Calculated properties

TaFeCo (space group Imma) / r2SCAN meta-GGA (remark: the magnetic order is undecided) / maximum atomic magnetic moment μ_max 2.38 μB / μ_0M_s 0.93 T / magnitude of the spin polarization at the Fermi level 18 % / magnetic energy difference ΔE = E_other − E_FM (lowest-energy other order) 2 meV per magnetic atom
Ge3SiO (space group P3), hydrogen interstitial defect / the study of a defect in HSE06 (with r2SCAN's lattice and size correction) / donor level below the CBM (HSE06) 0.29 eV / HSE06 depth of the defect's deepest level from the nearer band edge 0.29 eV
NaTiW3Si8N16 (space group P-6m2) / r2SCAN meta-GGA / heat of formation -1.14 eV per atom
Ta7Pb2C6 (space group P-3m1) / r2SCAN meta-GGA / volume per atom 14.2 Å^3/atom
Ga4RhN5 (space group P-4m2) / r2SCAN meta-GGA / shear modulus of elasticity 85 GPa / modulus of elasticity 222 GPa
BSe (boron monoselenide) (space group P6_3/mmc) / HSE06 hybrid DFT / heat of formation -0.21 eV per atom
Ba3TaAs3Se (space group R3m) / r2SCAN+rVV10 / density 5.84 g/cm³ / signed distance to the hull of all other phases (positive above) 188 meV/atom / cohesive energy 4.60 eV per atom
Mg4Ag11Be (space group I4/mmm), species: O2 / r2SCAN meta-GGA / −ΔE_rxn for O2 uptake 11.91 eV per molecule / gravimetric O2 uptake in the first step 1.2 %
Na2TcO4F (space group I4_1/amd) / r2SCAN meta-GGA / net magnetization 0.00 Bohr magnetons per atom
LiMg2Ni (space group Fm-3m) / r2SCAN meta-GGA / shear modulus of elasticity 33 GPa / modulus of elasticity 83 GPa
BaYS2 (space group R-3m), (10-14) face / r2SCAN meta-GGA / E_vac − E_F 1.75 eV
Ti3Cu4Sn4 (space group I-42m), (100) face / r2SCAN meta-GGA / E_vac − E_F 4.33 eV
NbTcO6 (space group P-42_1m) / HSE06 hybrid DFT / computed electronic band gap 2.57 eV
Cu2AuTaTe4 (space group P-42m), interstitial H / the study of a defect (r2SCAN+rVV10, against HSE06's band edges) / defect formation enthalpy at mid-gap E_F under the growth conditions most favourable to the defect 1.72 eV
HfSn2O6 (space group Cmmm) / r2SCAN meta-GGA / heat of formation -2.50 eV per atom
NaMgSbO4 (space group I-42d) / r2SCAN meta-GGA / compression modulus 121 GPa
Y7H2O7F5 (space group R3) / r2SCAN meta-GGA / heat of formation -3.70 eV per atom
BaSr2(AsO4)2 (space group R-3m) / r2SCAN meta-GGA / compression modulus 87 GPa
K6Pt2Au(HSO3)(SO3)3Cl4 (space group P1) / r2SCAN meta-GGA / heat of formation -1.53 eV per atom
GeSi17C18 (space group Pm) / HSE06+D3 / computed electronic band gap 3.03 eV
YCu16Zn7AlSi7Te32 (space group Cm), (111) face / r2SCAN meta-GGA / surface energy γ 0.39 J m-2
orthorhombic cadmium tin nitride / r2SCAN meta-GGA / computed electronic band gap 0.15 eV
Ni3Ta7O20 (space group P-1) / r2SCAN meta-GGA / computed minimum direct energy gap 0.70 eV
Zn2TiO4 (zinc orthotitanate) (space group I-42d), hydrogen interstitial defect / derived from the study of a defect (r2SCAN, against HSE06's band edges), and from the study of self-trapping (r2SCAN, with the carrier's self-interaction removed) / energy cost of replacing a hole with a proton -1.82 eV
W2Si (space group I4/mcm) / r2SCAN meta-GGA / heat of formation -0.14 eV per atom
SbAs3Se6 (space group P21/m) / HSE06+D3 / net magnetization 0.00 Bohr magnetons per atom
Na10LiAl11O22 (space group Cm) / HSE06 hybrid DFT / computed electronic band gap 4.71 eV
LiMgCdAlTe4 (space group I-4) / r2SCAN+rVV10 / heat of formation -0.80 eV per atom
Ba4Sr4Y4Al3SiO17N2F (space group Cm) / r2SCAN meta-GGA / computed minimum direct energy gap 3.10 eV
ScTi2N3 (space group P4/nmm), (001) face / r2SCAN meta-GGA / E_vac − E_F 2.11 eV
La12Cu11Sb16 (space group P-4), (001) surface / r2SCAN meta-GGA / surface energy γ 0.91 J m-2
Nb4O5 (space group I4/m) / r2SCAN0 / heat of formation -2.09 eV per atom